Calculated properties

* Gd₂H₂Br₃Cl (space group P3m1, #156): r2SCAN+rVV10 shifted to the HSE06 gap refractive index at 589 nm (E ⊥ c) 2.08, refractive index n in the crystallographic c direction at λ = 589 nm 1.99
* rhombohedral LaGaO3 (space group R-3c): r2SCAN shifted to the HSE06 gap refractive index at 589 nm (E ⊥ c) 2.12, refractive index n in the crystallographic c direction at λ = 589 nm 2.07
* NiFe₃Sb₂P₆O₂₄ (space group R3, #146): r2SCAN+U shifted to the HSE06 gap refractive index at 589 nm (E ⊥ c) 2.03, refractive index n in the crystallographic c direction at λ = 589 nm 2.23
* PuSc₂Tl₃S₆ (space group C2/m, #12): r2SCAN shifted to the HSE06 gap RI at 589 nm (29° from the c axis) 2.90, RI at 589 nm (vibration direction 33° from b) 2.93, real part of the refractive index at 589 nm with the electric field 56° off the a axis 2.95
* α-cobalt pyrophosphate: r2SCAN+U shifted to the HSE06 gap n (λ = 589 nm, E nearly ⊥ ab) 1.70, real part of the refractive index at 589 nm with the electric field 5° off the a axis 1.73, refractive index for 589 nm light polarised parallel to the b-axis 1.76
* Bi₆Ca₈Sr (space group R3̄, #148): r2SCAN+rVV10 shifted to the HSE06 gap refractive index at 589 nm (E ⊥ c) 4.33, refractive index n in the crystallographic c direction at λ = 589 nm 4.70
* AgPd(BF4)F2 (space group P1): r2SCAN shifted to the HSE06 gap real part of the refractive index at 589 nm with the electric field 26° off the a axis 1.61, RI at 589 nm (42° from the c axis) 1.69, RI at 589 nm (vibration direction 46° from b) 1.91
* AgI₄ (space group P1, #1): r2SCAN+rVV10 shifted to the HSE06 gap real part of the refractive index at 589 nm with the electric field 33° off the a axis 2.14, RI at 589 nm (vibration direction 30° from b) 3.96, RI at 589 nm (40° from the c axis) 4.76
* double perovskite MnCoNd₂O₆: r2SCAN+U shifted to the HSE06 gap RI at 589 nm (49° from the c axis) 2.58, real part of the refractive index at 589 nm with the electric field 14° off the a axis 2.60, refractive index for 589 nm light polarised parallel to the b-axis 2.61
* SrTlPO₄ (space group P2₁/m, #11): r2SCAN+rVV10 shifted to the HSE06 gap real part of the refractive index at 589 nm with the electric field 6° off the a axis 1.79, refractive index for 589 nm light polarised parallel to the b-axis 1.82, n (λ = 589 nm, E nearly ⊥ ab) 1.83
* ZnHg₂S₃ (space group Cmc2₁, #36): r2SCAN shifted to the HSE06 gap refractive index along the a axis at 589 nm 2.74, refractive index for 589 nm light polarised parallel to the b-axis 2.76, refractive index n in the crystallographic c direction at λ = 589 nm 2.77
* CuRbS (space group Pnma, #62): r2SCAN+rVV10 shifted to the HSE06 gap refractive index along the a axis at 589 nm 1.85, refractive index for 589 nm light polarised parallel to the b-axis 2.28, refractive index n in the crystallographic c direction at λ = 589 nm 1.92
* CuSe₂O₅ (copper diselenite) (space group Pbcn, #60): r2SCAN shifted to the HSE06 gap refractive index along the a axis at 589 nm 2.07, refractive index for 589 nm light polarised parallel to the b-axis 2.13, refractive index n in the crystallographic c direction at λ = 589 nm 2.06
* TiY₂S₅ (space group Pnma, #62): r2SCAN shifted to the HSE06 gap refractive index along the a axis at 589 nm 3.40, refractive index for 589 nm light polarised parallel to the b-axis 3.88, refractive index n in the crystallographic c direction at λ = 589 nm 3.48
* CsCu2BrCl2 (space group P21/m): r2SCAN+rVV10 shifted to the HSE06 gap n (λ = 589 nm, E nearly ⊥ ab) 1.87, real part of the refractive index at 589 nm with the electric field 4° off the a axis 1.91, refractive index for 589 nm light polarised parallel to the b-axis 1.92
* OsBr5Cl (space group P-1): r2SCAN+rVV10 shifted to the HSE06 gap n (λ = 589 nm, E nearly ⊥ ab) 2.45, real part of the refractive index at 589 nm with the electric field 14° off the a axis 2.90, RI at 589 nm (vibration direction 10° from b) 4.27
* C₂₆H₂₂N₂O₁₀S₂ (space group P1̄, #2): r2SCAN+rVV10 shifted to the HSE06 gap real part of the refractive index at 589 nm with the electric field 27° off the a axis 1.56, RI at 589 nm (vibration direction 34° from b) 1.95, RI at 589 nm (36° from the c axis) 2.19
* Gd2GeO5 (space group P21/c): r2SCAN shifted to the HSE06 gap RI at 589 nm (28° from the c axis) 1.93, real part of the refractive index at 589 nm with the electric field 43° off the a axis 1.95, refractive index for 589 nm light polarised parallel to the b-axis 1.96; vs measured: refractive index 1.941
* RuLaSr₂O₆ (space group P2₁/c, #14): r2SCAN shifted to the HSE06 gap real part of the refractive index at 589 nm with the electric field 18° off the a axis 2.29, refractive index for 589 nm light polarised parallel to the b-axis 2.31, RI at 589 nm (17° from the c axis) 2.33
* CaGaNpCl6 (space group P-31c): r2SCAN+rVV10 shifted to the HSE06 gap refractive index at 589 nm (E ⊥ c) 1.81, refractive index n in the crystallographic c direction at λ = 589 nm 1.76
* ErNaCl₄ (space group P2/c, #13): r2SCAN+rVV10 shifted to the HSE06 gap real part of the refractive index at 589 nm with the electric field 38° off the a axis 1.71, refractive index for 589 nm light polarised parallel to the b-axis 1.73, RI at 589 nm (39° from the c axis) 1.74
* RbH₃ (space group R3m, #160): r2SCAN shifted to the HSE06 gap refractive index at 589 nm (E ⊥ c) 1.55, refractive index n in the crystallographic c direction at λ = 589 nm 1.69
* SrMnCl5 (space group C2/c): r2SCAN+U+rVV10 shifted to the HSE06 gap RI at 589 nm (55° from the c axis) 1.81, refractive index for 589 nm light polarised parallel to the b-axis 2.01, real part of the refractive index at 589 nm with the electric field 35° off the a axis 2.15
* C₁₃H₁₇N₃O₄ (space group P1̄, #2): r2SCAN+rVV10 shifted to the HSE06 gap RI at 589 nm (40° from the c axis) 1.65, real part of the refractive index at 589 nm with the electric field 33° off the a axis 1.71, RI at 589 nm (vibration direction 27° from b) 1.78